Calculated properties

We ran optB88-vdW//rev-vdW-DF2 on Al(C2H5)2(CH3) surface species on an Al3Ti(110) slab with aluminum termination (remark: the same calculation in rev-vdW-DF2 missed its lab check on binding energies; some starts fell apart, so it may be short-lived) and found that its harmonic ΔG_ads at 200 °C, 10 Pa is 0.43 eV, its harmonic ΔG_ads at 300 °C, 10 Pa is 0.72 eV and its harmonic ΔG_ads at 400 °C, 10 Pa is 1.02 eV.

When SiI3OC(CH3)(CHC(CH3)(O)) adsorbed on Ni/Si-terminated NiSi(111) is calculated with rev-vdW-DF2 (remark: this method missed its lab check on binding energies; a lower, chelated state may have been missed), the harmonic ΔG_ads at 200 °C, 10 Pa is -0.80 eV, the harmonic ΔG_ads at 300 °C, 10 Pa is -0.47 eV and the harmonic ΔG_ads at 400 °C, 10 Pa is -0.15 eV.

When TaF3 adsorbed on Si-terminated TaSi2(10-12) is calculated with r²SCAN+rVV10//rev-vdW-DF2 (remark: the same calculation in rev-vdW-DF2 missed its lab check on binding energies; some starts fell apart, so it may be short-lived), the harmonic ΔG_ads at 200 °C, 10 Pa is -2.09 eV, the harmonic ΔG_ads at 300 °C, 10 Pa is -1.83 eV and the harmonic ΔG_ads at 400 °C, 10 Pa is -1.56 eV.

We ran r²SCAN+rVV10//rev-vdW-DF2 on adsorbed HI on Mo(111) (remark: the same calculation in rev-vdW-DF2 missed its lab check on binding energies) and found that its harmonic ΔG_ads at 200 °C, 10 Pa is 0.15 eV, its harmonic ΔG_ads at 300 °C, 10 Pa is 0.37 eV and its harmonic ΔG_ads at 400 °C, 10 Pa is 0.59 eV.

When HCOOH adsorbed on Ru(10-15) is calculated with r²SCAN+rVV10//rev-vdW-DF2 (remark: the same calculation in rev-vdW-DF2 missed its lab check on binding energies; some starts fell apart, so it may be short-lived), the harmonic ΔG_ads at 200 °C, 10 Pa is -0.33 eV, the harmonic ΔG_ads at 300 °C, 10 Pa is -0.07 eV and the harmonic ΔG_ads at 400 °C, 10 Pa is 0.19 eV.

When Al(CH3CH(CH2)CH3)2Cp adsorbed on Al-terminated γ-TiAl(110) is calculated with r²SCAN+rVV10//rev-vdW-DF2 (remark: the same calculation in rev-vdW-DF2 missed its lab check on binding energies; some starts fell apart, so it may be short-lived; the slab's lower magnetic state isn't used), the harmonic ΔG_ads at 200 °C, 10 Pa is 0.60 eV, the harmonic ΔG_ads at 300 °C, 10 Pa is 0.91 eV and the harmonic ΔG_ads at 400 °C, 10 Pa is 1.23 eV.

We ran rev-vdW-DF2 on adsorbed O2 on Pt(111) (remark: this method missed its lab check on binding energies) and found that its harmonic ΔG_ads at 200 °C, 10 Pa is 0.37 eV, its harmonic ΔG_ads at 300 °C, 10 Pa is 0.62 eV and its harmonic ΔG_ads at 400 °C, 10 Pa is 0.87 eV.

We ran RPBE//rev-vdW-DF2 on adsorbed MoOCl2 on the Mo–Si-terminated t-MoSi2(110) surface (t = tetragonal) (remark: the same calculation in rev-vdW-DF2 missed its lab check on binding energies) and found that its harmonic ΔG_ads at 200 °C, 10 Pa is -1.17 eV, its harmonic ΔG_ads at 300 °C, 10 Pa is -0.85 eV and its harmonic ΔG_ads at 400 °C, 10 Pa is -0.54 eV.

We ran RPBE//rev-vdW-DF2 on adsorbed H2O on Ir(211) (remark: the same calculation in rev-vdW-DF2 missed its lab check on binding energies) and found that its harmonic ΔG_ads at 200 °C, 10 Pa is 0.77 eV, its harmonic ΔG_ads at 300 °C, 10 Pa is 0.97 eV and its harmonic ΔG_ads at 400 °C, 10 Pa is 1.17 eV.

When CH3CHNCH3 on the silicon-terminated IrSi(011) surface, Miller index referred to axes b < a < c is calculated with RPBE//rev-vdW-DF2 (remark: the same calculation in rev-vdW-DF2 missed its lab check on binding energies), the harmonic ΔG_ads at 200 °C, 10 Pa is 0.61 eV, the harmonic ΔG_ads at 300 °C, 10 Pa is 0.87 eV and the harmonic ΔG_ads at 400 °C, 10 Pa is 1.13 eV.

We ran optB88-vdW//rev-vdW-DF2 on Al(Me-amd)(N(CH3)2)2 on the mixed Al/Sc termination of Al3Sc(111) (Me-amd: N,N'-dimethylacetamidinate) (remark: the same calculation in rev-vdW-DF2 missed its lab check on binding energies) and found that its harmonic ΔG_ads at 200 °C, 10 Pa is -0.22 eV, its harmonic ΔG_ads at 300 °C, 10 Pa is 0.13 eV and its harmonic ΔG_ads at 400 °C, 10 Pa is 0.47 eV.

When adsorbed SiF2 on Si-terminated C54-TiSi2(111) is calculated with rev-vdW-DF2 (remark: this method missed its lab check on binding energies), the harmonic ΔG_ads at 200 °C, 10 Pa is -0.40 eV, the harmonic ΔG_ads at 300 °C, 10 Pa is -0.16 eV and the harmonic ΔG_ads at 400 °C, 10 Pa is 0.09 eV.

When N(CH3)3 surface species on an Al3Ta(110) slab with aluminum termination is calculated with optB88-vdW//rev-vdW-DF2 (remark: the same calculation in rev-vdW-DF2 missed its lab check on binding energies), the harmonic ΔG_ads at 200 °C, 10 Pa is 0.15 eV, the harmonic ΔG_ads at 300 °C, 10 Pa is 0.39 eV and the harmonic ΔG_ads at 400 °C, 10 Pa is 0.64 eV.

We ran r²SCAN+rVV10//rev-vdW-DF2 on Zn atom adsorbed on the W(110) surface (remark: the same calculation in rev-vdW-DF2 missed its lab check on binding energies) and found that its harmonic ΔG_ads at 200 °C, 10 Pa is -1.04 eV, its harmonic ΔG_ads at 300 °C, 10 Pa is -0.84 eV and its harmonic ΔG_ads at 400 °C, 10 Pa is -0.64 eV.

When the surface ring cyclo[C(CH2)CHCHCHCH] on Si-terminated PtSi(011) (in the setting with b < a < c) is calculated with rev-vdW-DF2 (remark: this method missed its lab check on binding energies), the harmonic ΔG_ads at 200 °C, 10 Pa is -1.38 eV, the harmonic ΔG_ads at 300 °C, 10 Pa is -1.10 eV and the harmonic ΔG_ads at 400 °C, 10 Pa is -0.81 eV.

When AlCpI2 adsorbed on Al/Rh-terminated RhAl(110) is calculated with rev-vdW-DF2 (remark: this method missed its lab check on binding energies; some starts fell apart, so it may be short-lived), the harmonic ΔG_ads at 200 °C, 10 Pa is -1.67 eV, the harmonic ΔG_ads at 300 °C, 10 Pa is -1.35 eV and the harmonic ΔG_ads at 400 °C, 10 Pa is -1.04 eV.